DFT results

zinc telluride (ZnTe) (space group F-43m, #216), H_i at the 30° Zn-core Shockley partial, Burgers vector 1/6⟨112⟩, line along ⟨110⟩, glide plane (111), core structure: glide set, unreconstructed, one defect per 17.3 Å of line by r2SCAN (remark: not checked against measurements) → charge transition level ε(+1/-1) in the bulk, relative to the VBM 0.82 eV
bare molybdenum (110) substrate, band of the Si-C stretch of CH3 bonded to Si (one mode per cell) at the reacting site before the step F* + SiMe3* → SiMe3F (earlier: SiMe3F dissociates at its bond to F), 1.1 nm² surface cell by PBEsol (remark: such values missed their lab check in r2SCAN+rVV10) → harmonic frequency 652 cm-1
alpha-Al2O3 (space group R-3c), Ca on Al's site next to Si on Al's site, charge +2, spin 1, about C1 symmetry, nucleus: Si with 6 O at 1.80 to 1.84 Å, part of the defect, 5.28 Å from the atom with the most spin by PBEsol on HSE06 geometries (remark: the isotropic part lacks core polarization) → isotropic ²⁹Si hyperfine parameter A_iso 0.70 MHz, axial component b of the ²⁹Si hyperfine tensor (A∥ = a + 2b) -0.08 MHz
Ge(110) surface with each topmost Ge atom bonded to one H atom, etch step (*Ge)(*GeH)GeF2 + HF(g) + H2O(g) → (*GeH)GeF3 + *GeH + H2O(g) (HF breaking the Ge-Ge back bond, with H2O as the proton's relay; once the site has reacted with 1 HF), cell area 1.36 nm² by rev-vdW-DF2//r²SCAN+rVV10 (remark: not checked against measurements) → simultaneous adsorption energy of both reactant molecules (below zero when bound) -0.95 eV, overall reaction energy at the best site identified (reactants and products both separated) -0.49 eV
cobalt metal (Co) (space group Fm-3m, #225), foreign In atom on the (111) crystal face, surface: vicinal (332) (unreconstructed), step: B (close-packed, triangular microfacet), terrace width: 11.3 Å, line density: 1 In/7.3 Å of step, site: substitutional In_Co (top layer, mid-terrace) by r²SCAN+rVV10 on rescaled PBEsol geometries → In site moment, m(In) 0.1 Bohr magnetons
InP:Cl (F-43m, N_Cl = 6.1×10²⁰ cm⁻³, 3.12% of P sites), periodic array of neutral dopants, at the undoped r2SCAN+rVV10 lattice, site symmetry m, no spin-orbit coupling by r2SCAN (remark: not checked against measurements; the host is distorted throughout the cell) → E_v(doped) − E_v(undoped) for the lowest sublevel of the split edge -0.296 eV, SW of the lowest VBM sublevel 8 %, shift of the second-lowest VBM sublevel (doped − undoped) -0.087 eV, Bloch spectral weight of the second level of the split VBM in order of increasing energy 59 %, doping shift of the third-lowest level of the split valence-band edge 0.110 eV, spectral weight of the third-lowest component of the split valence band edge 23 %
aluminium antimonide (AlSb) (space group F-43m, #216), Re at the Al position (Re(Al)) by r²SCAN+rVV10 with HSE06 band edges (remark: such peaks were too low in GaN) → peak emission energy E_em for electron capture at charge +1 (if radiative) 1.27 eV
nickel monosilicide (NiSi) (space group Pnma, #62), Ir diffusion via vacancies, at a Ni lattice site with a paired Ni vacancy, cell axes ordered b < a < c by PBEsol on r²SCAN geometries (remark: the same calculation in r2SCAN missed its lab check) → activation energy of diffusion at a fixed vacancy concentration 2.74 eV